Calculated properties

GFN1-xTB (tight binding) predicts that a two-dimensional crystal of BAs (remark: without LO-TO splitting) has an ω_max(Γ) of 852 cm-1. r²SCAN+D3(BJ) predicts that NbW3Se8 in Pmm2 has a lattice parameter a of 3.339 Å, a length of lattice vector b of 12.94 Å, a unit-cell parameter c of 5.786 Å, a ρ_calc of 8.480 g/cm^3, an average distance from each atom to its closest neighbor of 2.537 Å and a minimum distance from Se to its nearest neighbors of 2.522 Å. DFT (r2SCAN) gives NiRu in Pm-3m (at 1.5 gigapascals) a DOS within ~0.2 eV of E_F of 1.037 states/eV per atom and an average Fermi velocity of 4.758 10⁵ m/s. DFT-PBEsol predicts that AgIn in C2/m has a DOS within ~0.2 eV of E_F of 0.319 states/eV per atom and an average Fermi velocity of 11.76 10⁵ m/s. DFT-PBEsol gives TiWSi4 in F222 ((001) in-plane biaxial strain of +1.6%) a longest Ti bond length in the first coordination shell of 3.195 Å and an ε_zz (z normal to the (001) plane) of -0.951 %. PET-OMAD-S (machine-learned potential) gives TiSiC2 in P3m1 (+3% uniaxial strain parallel to [1-100]) an E(ε) − E(0) of 8.330 meV per atom and a uniaxial stress (tension positive) of 7.597 GPa. DFT-PBE gives Y2ScAlN4 in R3m (ordering with R3m symmetry, 30% of pairs unlike) (remark: doubtful: it includes the strain energy of another functional's geometry) a formation energy per atom of -1.7 eV per atom. GFN1-xTB (tight binding) predicts that GeSi4C5 in R3m (at 1.5 GPa) has a mean atomic volume of 12 Å³ per atom.